Simulation summary

## cubic perovskite BaRuO3, at 6 GPa
HSEsol results
calculated bandgap: 0.0 eV

## ZnSnO2 (Pmm2), at 4 GPa
PBE0@PBE results
calculated bandgap: 2.3 eV

## Sc2CH2 (I-4m2)
PBE0 results
calculated bandgap: 2.3 eV

## NaLaPb2O6 (I-42m)
PBE results
remark: doubtful: the gap is so narrow that the bands may be crossed or inverted
calculated bandgap: 0.0 eV